Within MACE-MPA-0 (machine-learned potential), a neutral Na vacancy (next to 6 Cl) in BrCl$_2$Na$_3$ in P$\bar{6}$m2 (vs. pure elements, 24 atoms/cell) is found to have a defect formation energy of 3.9 eV.
The neutral Mo self-interstitial in wulfenite (lead molybdenum oxide) in I4$_1$/a (vs. pure elements, 24 atoms/cell) was studied in DFT-PBE (remark: doubtful: it includes the strain energy of another functional's geometry), where its defect formation energy equals 2.5 eV.